pyrite-type magnesium difluoride; DFT-r2SCAN; density 3.44 g/cm³; energy above competing phases 57 meV/atom; cohesive energy 4.93 eV/atom; vs measured: MgF2 (P42/mnm): cohesive energy 4.91 eV per atom (heats of formation); MgF2 (sellaite, P42/mnm): density 3.15 g/cm³ (298 K)
orthorhombic rubidium tribromide (RbBr₃) in Pnma; DFT-r2SCAN; density 3.74 g/cm³; energy above competing phases -37 meV/atom; cohesive energy 2.25 eV/atom
LaZn4 in I4/mmm; DFT-r2SCAN; density 6.87 g/cm³; energy above competing phases 7 meV/atom; cohesive energy 2.33 eV/atom; states at Fermi level 0.65 per eV per atom
trigonal Pb₃V₄O₁₃ in P3; DFT-r2SCAN; density 5.37 g/cm³; energy above competing phases 48 meV/atom; cohesive energy 5.40 eV/atom
rhombohedral CaMgP₂Se₆ in R3; r2SCAN+rVV10; density 3.92 g/cm³; energy above competing phases 28 meV/atom; cohesive energy 3.60 eV/atom
fluorite-type PtGa₂; DFT-r2SCAN; density 10.63 g/cm³; energy above competing phases -44 meV/atom; cohesive energy 4.42 eV/atom; states at Fermi level 0.36 per eV per atom
orthorhombic PdBr₂F in Immm; HSE06+D3; density 5.58 g/cm³
rhombohedral Sr₂CuSbBr₂ in R3m; r2SCAN+rVV10; density 4.67 g/cm³; energy above competing phases 42 meV/atom; cohesive energy 3.88 eV/atom